Formula, Symmetry, Case, Method, Remark, Result
SiCl4 on the Si-terminated (110) surface of Mo3Si precovered with 7.4 Cl/nm², -, surface cell area 1.35 nm², rev-vdW-DF2, -, total net Bader charge summed over the adsorbate atoms 0.01 e; adsorption-induced work function change -0.06 eV; top harmonic vibrational frequency of the adsorbed species 595 cm⁻¹
aqueous [Mg(C3H3O4)(H2O)4]⁺, -, "octahedral, singlet, ligand bound by 2 carboxyl O, protonated at carboxyl O; ligand, in any protonation state: malonate", B3LYP-D4/C-PCM with 12 explicit outer waters, -, "dav(Mg–O_carboxyl) 2.064 Å; mean Mg–O(H2O) bond length 2.103 Å; total number of HBs donated to the outer solvating waters 9; hydrogen-bond number NHB (donor: outer waters, acceptor: solute) 5"
amorphous Y2O3, -, "one triplet O2 molecule, at one cell's bottleneck, centred 1.78 Å from the nearest atom of the undisturbed glass, closest contact O to O 2.12 Å", rev-vdW-DF2 on r²SCAN+rVV10 geometries, "not checked against measurements; a learned potential made the glass; bonds of the glass change; the search can miss sites where the gas takes an electron or reacts; for the intact gas, which may also react with the glass; the gas reacts beyond the saddle; the gas is partly an ion, which semilocal DFT favours; some of the gas's spin passes to the glass; a lower path may be missing; the top is approximate, as no saddle converged", "permeation barrier (highest point on the lowest-barrier path through the glass, relative to the free gas) 2.79 eV"
Ta2N, P-31m, "P migration by the interstitial mechanism, at rest P takes a site of N and pushes that atom out, in the fastest direction, within the (001) plane, under 1 bar each of PH3 and H2, as if the solution stayed dilute and no compound formed", RPBE + harmonic transition-state theory on rescaled r²SCAN geometries and vibrations, "not checked against measurements; the lowest interstitial has a host atom off its site, which may take a high barrier to reach; in the undisturbed crystal it would dissolve less, bind to vacancies more strongly and perhaps move faster; one saddle of the network is mostly a move of host atoms, with an assumed prefactor; reaching this path from the most stable site may cost more", log10 permeability in atoms/(m·s) at 100 °C -43.9; log10 permeability in atoms/(m·s) at 400 °C -14.3; log10 permeability in atoms/(m·s) at 800 °C -0.4
amorphous In-Ga oxide (In:Ga = 1:5), -, "O atom (neighbours Ga at 1.82 Å (which has 4 O), Ga at 1.89 Å (4 O), Ga at 2.12 Å (5 O); 2.59 Å from the defect) at an O vacancy (charge 0; the missing O was bonded to 3 Ga; nearest metals Ga at 1.4 Å, Ga at 1.7 Å, Ga at 2.1 Å, Ga at 3.1 Å and Ga at 3.6 Å)", LAK ΔSCF on r²SCAN geometries, not checked against measurements; a learned potential made the glass, O 1s core-level shift (CLS) from the mean O binding energy in the pristine film -0.42 eV
β-ZrF4(100) with one added ZrF4 unit, -, "reaction Zr* + 4 F* + 2 CF3COOH(g) → ZrF2(CF3COO)2(g) + 2 HF(g) at the added Zr atom (originally bonded to 6 F), 1.54 nm² cell", HSE06-D3(BJ)//r²SCAN+rVV10, r2SCAN+rVV10 missed its lab check on which materials etch, overall ΔE per removed atom 2.12 eV
θ-Al2O3, -, "oxygen divacancy, charge -1, spin 1/2, on the O site with 3 Al at a mean 1.83 Å and the O site with 3 Al at a mean 1.79 Å, about C1 symmetry, nucleus: Al with 3 O at 1.79 to 1.84 Å, 3.15 Å from the atom with the most spin", hybrid DFT (HSE06), the isotropic part lacks core polarization, smallest-magnitude principal value of the ²⁷Al hyperfine tensor 316 MHz; principal ²⁷Al hyperfine coupling of second-largest magnitude 322 MHz; ²⁷Al principal hyperfine constant Aii (largest in magnitude) 370 MHz
porous OSG (SiCOH) with CH3/Si = 2/3 (Si27C18O45H54 cell), -, "reaction Si-O + H2S → Si-SH + H-O of one molecule with one Si-O bond, single site chosen for low product energy, bond length: 1.63 Å, attacked Si coordination: 3 O + 1 C, leaving O coordination: 2 Si, bond angle at that O: 151°", r²SCAN on r²SCAN+rVV10 geometries, the same calculation in r2SCAN+rVV10 missed its lab check on reaction energies; the glass is a bond-switching model, "reaction energy ΔE referenced to the isolated molecule and the bare glass, negative if favorable 0.36 eV"
4H-SiC, #186, "pair made of gallium incorporated on the silicon sublattice and sulfur incorporated on the carbon sublattice, 4H polytype, charge 0, spin 1/2, on the hexagonal site of C and the hexagonal site of Si, about C1 symmetry, nucleus: Si with 4 C at 1.87 to 1.89 Å, 3.1 Å from the atom with the most spin", hybrid DFT (HSE06), "may not be the lowest state of this charge; the cell is far too small for this state; sensitive to the k-mesh; rough, as it's sensitive to the k-mesh; the isotropic part lacks core polarization", ²⁹Si principal hyperfine coupling constant (smallest in magnitude) -33.1 MHz; middle principal silicon-29 HFC value by magnitude -33.2 MHz; ²⁹Si HF tensor principal value Aii (largest in magnitude) -36.7 MHz
O1 Zn1, -, "pair made of aluminum incorporated on the zinc sublattice and copper incorporated on the zinc sublattice, charge +1, spin 1/2, about Cs symmetry, nucleus: O with 1 Cu at 1.92 Å and 3 Zn at 1.99 Å, 1.92 Å from the atom with the most spin", DD-PBE0 on HSE06 geometries, -, ¹⁷O A_iso -36.0 MHz; A_dip(¹⁷O) (A∥ = A_iso + 2A_dip) -15.9 MHz; oxygen-17 quadrupole coupling constant (QCC) -1.83 MHz; spin density integrated over the atom's Voronoi cell 0.089 electrons
product complex of the gas-phase protolysis Ir(cod)Cp + CH3OH → Ir(CH3O)(cod) + CpH, -, "singlet; cod: 1,5-cyclooctadiene", ωB97X-D3(BJ), -, "entropy with respect to the infinitely separated reactants (298 K, 1 bar) -172.1 J/(mol K); net Hirshfeld charge on the first reactant moiety 0.20 e"
α-cristobalite SiO2(101) with 4.9 Q³ silanols/nm², -, "O atom (in C4H10AlO3; bonded to O and Al; accepting an H bond from O) of the adsorbed product of the step O-AlEt2* + O3 → O-AlEt(OOOEt)* (earlier: AlEt3 monomer binds at O-H and loses Et as C2H6), coverage 0.61 × 10¹⁴ cm⁻²", r²SCAN+rVV10, the product may have lower forms, length of the O–O bond 1.45 Å; interatomic distance between bonded O and Al atoms 1.78 Å; d(H···A) of the H-bond accepted from O 1.62 Å; perpendicular height above the outermost heavy atom of the adsorbate-free substrate 1.1 Å
cubic In2O3, -, "iridium incorporated on the indium sublattice, charge +3, spin 3/2, on the In site with 6 O at a mean 2.18 Å, about S6 symmetry, nucleus: In with 6 O at 2.12 to 2.26 Å, 6.12 Å from the atom with the most spin, mean of 6 alike", DD-PBE0 on HSE06 geometries, -, NQCC of ¹¹⁵In 104 MHz; spin density integrated over the atom's Voronoi cell 0.000 electrons
amorphous In-Ga-Zn oxide (In:Ga:Zn = 3:2:1), -, "O atom (bonded to 1 In and 2 Ga at 1.86 to 2.24 Å), defect-free, quenched sample 5", DFT (r2SCAN), such values missed their lab check; a learned potential made the glass, nuclear quadrupole coupling constant C_Q of ¹⁷O 5.39 MHz; ηQ 0.53
amorphous In-Zn oxide (In:Zn = 1:1), -, "O atom (bonded to 4 In at 2.11 to 2.27 Å) (the higher in coupling of 2 such), defect-free, quenched sample 6", DFT (r2SCAN), such values missed their lab check; a learned potential made the glass, nuclear quadrupole coupling constant C_Q of ¹⁷O 1.94 MHz; ηQ 0.62
adsorbed Ni(CH2CHCH2)2 on the Ni-terminated δ-phase Ni2Si(100) slab (lattice parameters b < a < c) with a preadsorbed N(CH3)2 coverage of 2.9 nm⁻², -, surface cell area 1.05 nm², RPBE//rev-vdW-DF2, "the same calculation in rev-vdW-DF2 missed its lab check on clean surfaces; the layer rearranges into a higher form than its reference, and a lower one may exist; an adsorbed state may be short-lived", adsorbate binding energy (negative = attractive) 0.88 eV
"one Pt adatom at the A step of Mg(0001), the step with a square microfacet", -, -, RPBE, "the same calculation in r2SCAN+rVV10 missed its lab check on metal adatoms; the adatom is metastable, as it's lower once it enters or rearranges the surface", "step-foot adsorption energy, E_ads = E(slab+atom) − E(slab) − E(atom) -6.021 eV"
zircon-type HfSiO4, -, "silicon on the hafnium site, N↑ − N↓ equivalent to 0 μB at q = 0 and 1 μB at q = -1", DD-r²SCAN, such values missed their lab check, "Franck–Condon relaxation energy in charge state 0 after a vertical transition from charge state -1 2.45 eV; Huang–Rhys factor S for relaxation in charge state 0 from the geometry of charge state -1 52; effective mode energy in charge state 0, one-dimensional 0/-1 configuration coordinate 44 meV; Franck–Condon relaxation energy in charge state -1 after a vertical transition from charge state 0 2.18 eV; Huang–Rhys factor S for relaxation in charge state -1 from the geometry of charge state 0 85; effective mode energy in charge state -1, one-dimensional 0/-1 configuration coordinate 23 meV"
Ga on As's site near the interface of pseudomorphic In0.5Ga0.5As on InP(001), -, "3.8 Å into the In0.5Ga0.5As from interface 1, at a site bonded to 2 Ga + 2 In", HISS, one site in one model; the same calculation in HSE06 missed its lab check, effective correlation energy U_eff at charge state +1 0.31 eV; effective correlation energy U_eff at charge state 0 0.47 eV; effective correlation energy U_eff at charge state -1 0.38 eV
normal spinel MgAl2O4, -, "calcium incorporated on the magnesium sublattice, at the chemical-potential limit giving the lowest formation energy, Δμ(Ca) = -0.94 eV, Δμ(Mg) = -0.46 eV (elemental references)", r²SCAN with HSE06 band edges + a polaron self-interaction correction, not checked against measurements, formation energy E_f of the defect with charge +1 for a Fermi level at the top of the valence band 0.20 eV
"hydroxylated anatase TiO2(001), with 4.7 terminal OH per nm²", -, "surface O atom (bonded to H and 2 Ti; 1.3 Å below the adsorbate-free surface's top heavy atom) beside intact adsorbed Si(nPr)(OMe)3, coverage 0.78 per nm²", r²SCAN+rVV10, the real surface's full reconstruction is left out, interatomic distance between bonded O and H atoms 0.97 Å; shortest O–Ti bond 1.92 Å; longest O-Ti bond distance 2.17 Å
V_O + N near the Al2O3/In0.5Ga0.5As(110) interface, -, "0.3 Å from Al2O3/In0.5Ga0.5As interface 1 on the upper (110) face of In0.5Ga0.5As, within the amorphous Al2O3", hybrid DFT (HSE06), one site in one model, "total spin magnetisation in charge state -1 0.00 μB; nearest-neighbor distance of the N atom, to Al, charge state -1 1.763 Å; IAO partial charge on N (charge state -1) -1.08 e"
GaAs(110) + 4.4 F/nm² (adsorbed on the bare surface), -, "reaction F(g) → F(surface), 1.35 nm² surface cell", HSE06//r²SCAN+rVV10, "r2SCAN+rVV10 missed its lab check on metals; a rebuilt layer, which a real surface needn't reach", ΔEr averaged over coverage from 0 to this value -4.13 eV
m-HfO2, -, "pair made of niobium incorporated on the hafnium sublattice and a hydrogen interstitial, N↑ − N↓ equivalent to 0 μB at q = 0 and 1 μB at q = -1", HISS, such values missed their lab check, "Franck–Condon relaxation energy in charge state 0 after a vertical transition from charge state -1 0.99 eV; Huang–Rhys factor S for relaxation in charge state 0 from the geometry of charge state -1 18; effective mode energy in charge state 0, one-dimensional 0/-1 configuration coordinate 47 meV; Franck–Condon relaxation energy in charge state -1 after a vertical transition from charge state 0 0.99 eV; Huang–Rhys factor S for relaxation in charge state -1 from the geometry of charge state 0 19; effective mode energy in charge state -1, one-dimensional 0/-1 configuration coordinate 46 meV"